Compound, Symmetry, System, Theory, Remark, Result
Zn4SiGeO8, No. 216, -, r²SCAN+D3(BJ)-ATM, -, volume 10 Å³/atom
LiTaIrAl, No. 216, under 8 GPa pressure, r2SCAN, -, volume 14 Å³/atom
KMg4Sb3, No. 166, +2% equibiaxial strain in (0001), HSE06, -, strain normal to the (0001) plane -1.089 %
LaYCuZn, No. 216, -, PET-MAD-S 1.6 (machine-learned potential), without LO-TO splitting, highest zone-center phonon 133 cm-1